{"formula": "first transition state in the aqueous cleavage of the Si-P bond of SiF3-PH2 (a cluster model of phosphorus-doped silicon) by HF", "case": "3 further explicit waters, etchant at 1 mol/L, associative path; at this point: Si-F forms and 2 H transfers", "xc": "ωB97M-V/SMD//B3LYP-D4", "Wiberg index of the scissile Si–P bond to the leaving group": 0.99, "partial charge on the central Si from IAO population analysis [e]": 1.76, "intrinsic atomic orbital (IAO) charge of the departing phosphorus [e]": -0.13, "Wiberg bond order of the Si–F bond being formed": 0.12}